With PET-OMAD-S (machine-learned potential), we obtain for ScSi2 [Cmcm] (remark: without LO-TO splitting) a highest-frequency Γ mode without LO–TO splitting of 431 1/cm.
Calculations on tetragonal CaOsPtSi2 [#119] with MACE-MPA-0 (machine-learned potential) yield a modulus of rigidity (Hill average) of 60.86 GPa, a Young's modulus (Voigt–Reuss–Hill average) of 159.1 GPa, an elastic modulus C11 of 233.2 GPa, an elastic modulus C12 of 95.78 GPa, an elastic modulus C13 of 95.60 GPa and an elastic modulus C33 of 198.7 GPa.
Calculations on rhombohedral Ga4NP2As [#160] with r²SCAN yield a ΔE_f of -0.32 eV atom⁻¹.
Calculations on tetragonal Co2STe [#115] with PBEsol (remark: without LO-TO splitting) yield a highest-frequency Γ mode without LO–TO splitting of 503 1/cm.